Calculated properties

Compound  Symmetry  Method  Lowest optical phonon at the zone centre (negative if imaginary) [cm⁻¹]
AgCu3Al3  No. 160  EAM (force field)  43.90
WPt3Cu2  No. 123  PET-OMAD-S (machine-learned potential)  61.43
Ca2MgNi2  Immm  DFT (PBEsol)  131.5
AgCd2AlS4  No. 121  PET-MAD-S 1.6 (machine-learned potential)  45.46
LaVNiP2  I-4m2  PET-OMat-S (machine-learned potential)  91.24
Pd3NiZn2  No. 65  PET-OMat-S (machine-learned potential)  34.39
KCaBrI2  No. 11  PET-MAD-S 1.6 (machine-learned potential)  29.52
Sc3Ru2Ga  No. 123  DFT (PBEsol)  101.6
ZrRu2Si2  No. 139  DFT (PBEsol)  103.8
Sc5Pd4Al  No. 123  DFT (PBEsol)  54.95
Ir4InSe8  No. 216  DFT (PBEsol)  78.57
Y3Sb2Te  P-3m1  PET-OMat-S (machine-learned potential)  75.28
RuWO5  Pmma  DFT (PBEsol)  43.05
BaSrAl2  No. 63  MACE-MPA-0 (machine-learned potential)  54.05
Mg3Sc4Ru  P4/mmm  DFT (PBEsol)  69.30
BaMgO2  No. 129  MACE-MPA-0 (machine-learned potential)  75.71